First-principles data

| crystal | symmetry | theory | phonon cutoff frequency [1/cm] | phonon band center [1/cm] | Debye temperature from the mean phonon frequency [K] | largest phonon DOS gap [1/cm] | ZPE [meV/atom] | cv at 298 K [J/g·K] |
|---|---|---|---|---|---|---|---|---|
| LaO6RhTe | P-31c | r²SCAN | 701 | 371 | 712 | 97 | 69.1 | 0.361 |